First-principles data

cubic Sc2O3 [Ia-3], Mg on Sc's site next to N on O's site, charge +3, C1 symmetry by HSE06 at r²SCAN's lattice -> average N–O bond length over 2 bonds to the defect N 1.345 Å, average Mg–O bond length over 3 bonds to the defect Mg 2.001 Å